diamond cubic Si (Fd-3m), Ag on Si's site, charge -2, spin 1/2, about C1 symmetry, nucleus: Si with 3 Si at 2.31 to 2.36 Å and 1 Ag at 2.40 Å, 3.79 Å from the atom with the most spin / HSE (remark: the isotropic part lacks core polarization) / ²⁹Si A-tensor principal component of least magnitude: -82.6 MHz / ²⁹Si hyperfine parameter A2 (principal values ordered by magnitude): -84.0 MHz / largest-magnitude principal value of the ²⁹Si hyperfine tensor: -132 MHz